First-principles data

Within r²SCAN-L, Co2 Mo1 Ti1 (I-4m2, no. 119) (pressurized to 10 GPa) is found to have a density of states within about 0.2 eV of the Fermi level of 1.005 states/eV per atom and a mean Fermi velocity of 2.606 10⁵ m/s.

Within r²SCAN+rVV10, Mo1 Re2 Se2 Te4 (P3m1, no. 156) is found to have a density of states within about 0.2 eV of the Fermi level of 0.394 states/eV per atom, a spin polarisation near the Fermi level of 69.57 % and a largest spin moment on one atom of 1.028 μB.

Ag1 Cu2 Ga4 Ir1 (P3m1, no. 156) was studied in HSE06, where its density of states within about 0.2 eV of the Fermi level equals 0.178 states/eV per atom.

Ge2 Ni1 Pd1 (P21/m, no. 11) (pressurized to 6 GPa) was studied in LDA, where its density of states within about 0.2 eV of the Fermi level equals 0.329 states/eV per atom.

Within rSCAN, Rh1 Si2 (Fm-3m, no. 225) is found to have a density of states within about 0.2 eV of the Fermi level of 0.327 states/eV per atom and a mean Fermi velocity of 8.598 10⁵ m/s.

Within PBEsol, In1 Ni2 (Fd-3m, no. 227) is found to have a density of states within about 0.2 eV of the Fermi level of 1.276 states/eV per atom and an energy relative to the P63/mmc structure of 1.58 meV/atom.

Co1 V1 (Pm-3m, no. 221) was studied in HSE06, where its density of states within about 0.2 eV of the Fermi level equals 0.268 states/eV per atom, its spin polarisation near the Fermi level equals 60.98 % and its largest spin moment on one atom equals 1.798 μB.

Al2 Ni1 Pt1 (Fm-3m, no. 225) was studied in HSE06, where its density of states within about 0.2 eV of the Fermi level equals 0.268 states/eV per atom and its mean Fermi velocity equals 11.27 10⁵ m/s.

Within PBEsol, Co3 Fe1 Ge1 (Cmcm, no. 63) (pressurized to 2 GPa) is found to have a density of states within about 0.2 eV of the Fermi level of 0.705 states/eV per atom, a spin polarisation near the Fermi level of -32.59 % and a largest spin moment on one atom of 2.679 μB.

Al1 In1 Nb1 Zr1 (P4mm, no. 99) was studied in r²SCAN+SOC, where its density of states within about 0.2 eV of the Fermi level equals 0.472 states/eV per atom.

Mo5 Ti3 (P4/mmm, no. 123) (fixed Ti3Co5 cell) was studied in r2SCAN, where its density of states within about 0.2 eV of the Fermi level equals 0.768 states/eV per atom, its shear modulus (Hill average) equals 97.18 GPa, its Young's modulus (Hill average) equals 270.1 GPa, its elastic constant C11 equals 613.0 GPa, its elastic constant C12 equals 270.4 GPa and its elastic constant C13 equals 315.7 GPa.

Within LDA+SOC, Hf2NbSe2Te4 (P3m1) (+3% biaxial strain in the (0001) plane) is found to have a density of states within about 0.2 eV of the Fermi level of 0.448 states/eV per atom.

Within PBEsol, LiNbO3-type TiFeO3 is found to have a density of states within about 0.2 eV of the Fermi level of 0.505 states/eV per atom, a spin polarisation near the Fermi level of -99.98 % and a largest spin moment on one atom of 3.595 μB. In experiments on TiFeO3 (ilmenite, R-3), the ordered moment is 4 μB (for Fe).

TaSn (I4/mmm) was studied in SCAN, where its density of states within about 0.2 eV of the Fermi level equals 0.717 states/eV per atom and its mean Fermi velocity equals 3.918 10⁵ m/s.

Within PBEsol, Au3 Ta1 Te4 (P-42m, no. 111) ((001)-plane biaxial strain: -1%) is found to have a density of states within about 0.2 eV of the Fermi level of 0.121 states/eV per atom, an energy relative to the unstrained cell of 1.015 meV/atom and a mean in-plane stress, positive in tension of -0.605 GPa.

Ti5Al2C3 (R-3m) (+2% uniaxial strain along [11-20]) was studied in PBEsol, where its density of states within about 0.2 eV of the Fermi level equals 0.337 states/eV per atom, its energy relative to the unstrained cell equals 4.938 meV/atom and its uniaxial stress, positive in tension equals 6.092 GPa.

Cu2 Ni3 Zn3 (Immm, no. 71) ((001)-plane biaxial strain: -3%) was studied in PBEsol, where its density of states within about 0.2 eV of the Fermi level equals 0.342 states/eV per atom, its energy relative to the unstrained cell equals 25.46 meV/atom and its mean in-plane stress, positive in tension equals -12.41 GPa.

Within vdW-DF3-opt1, Bi2 Cd1 Pb2 (I4/mmm, no. 139) is found to have a density of states within about 0.2 eV of the Fermi level of 0.396 states/eV per atom.

Within PBEsol, Au2CoSn (F-43m) is found to have a density of states within about 0.2 eV of the Fermi level of 0.848 states/eV per atom, a mean Fermi velocity of 3.684 10⁵ m/s, a spin polarisation near the Fermi level of -44.84 %, a largest spin moment on one atom of 1.173 μB and an energy relative to the P4/mmm structure of -36.38 meV/atom.

Cd1 Cu1 La1 Pd1 (R3m, no. 160) was studied in vdW-DF3-opt2, where its density of states within about 0.2 eV of the Fermi level equals 0.567 states/eV per atom and its mean Fermi velocity equals 5.074 10⁵ m/s.

Within r2SCAN, Cu1 Mn1 P2 Y1 (I-4m2, no. 119) (remark: not the ground state; doubtful: it relaxed to a cell whose proportions differ from the given one's by over 8%) is found to have a density of states within about 0.2 eV of the Fermi level of 0.555 states/eV per atom, a spin polarisation near the Fermi level of -39.96 % and a largest spin moment on one atom of 3.482 μB.

Au1 Cu3 Sn4 (C2/m, no. 12) ((100)-plane biaxial strain: -1.6%) was studied in PBEsol, where its density of states within about 0.2 eV of the Fermi level equals 0.314 states/eV per atom, its energy relative to the unstrained cell equals 5.620 meV/atom and its mean in-plane stress, positive in tension equals -2.863 GPa.

N4 Sc2 Ti3 (P-3m1, no. 164) ((0001)-plane biaxial strain: +2%) was studied in LDA, where its density of states within about 0.2 eV of the Fermi level equals 0.480 states/eV per atom.

Ni2Ge (P4/nmm) was studied in r2SCAN, where its density of states within about 0.2 eV of the Fermi level equals 0.256 states/eV per atom.